We ran r2SCAN on r2SCAN+rVV10 geometries on a T-phase (P42/nmc) HfO2 (001) film with 4 layers of metal ions and vacuum on both sides (planes indexed using lattice constants 3.6, 3.6, 5.2 Å, after adsorption of 2 H2O on each face of the 25 Å² cell) (remark: not checked against measurements; the film left that phase as it relaxed, and what it became depends on the search; sensitive to the arrangement of H) and found that its absolute electrostatic potential energy difference between the vacuum regions on either side of the slab is 0.00 eV.